At the r²SCAN level, GePV in I4mm shows a volume of 13.4 Å³ per atom.

According to PET-OMAD-S (machine-learned potential), the Zn-Mo-Pt compound ZnMoPt₆ in P4/mmm has a softest optical mode frequency at q = 0 (negative if unstable) of 88.99 cm⁻¹.

According to r2SCAN+SOC, AlGa₂Ir₂Ti₃Zn in Amm2 has a density of states within about 0.2 eV of the Fermi energy of 0.718 states/eV per atom.

At the LDA level, MgMoO4 in Cmcm (remark: doubtful: it includes the strain energy of another functional's geometry) shows a heat of formation of -2.56 eV per atom. Measurements on MgMoO4 (C2/m) find a formation enthalpy of -1400.8 kJ/mol (298 K).